DFT results

Compound & Space group & Functional & ΔE vs. competing phases [meV/atom] \\
\hline
Li1 P1 Sn1 & R3m & r2SCAN & 30 \\